Computed values

Within r2SCAN meta-GGA, Ca3AlO (Pm-3m) is found to have a bulk elastic modulus of 55 GPa.